{"compound": "rutile (titanium(IV) oxide)", "system": "Vac_Ti, charge -3, spin 1/2, about C1 symmetry, nucleus: Ti with 6 O at 1.87 to 2.03 Å, 1.99 Å from the atom with the most spin", "method": "DD-PBE0 on HSE06 geometries", "remark": "this charge is never the stable one", "A_iso(⁴⁷Ti) [MHz]": 3.23, "titanium-47 axial hyperfine parameter b, defined by A∥ = a + 2b [MHz]": -0.18, "nuclear quadrupole coupling constant C_Q of ⁴⁷Ti [MHz]": 19.4, "net spin within the atom's Voronoi cell [electrons]": -0.032}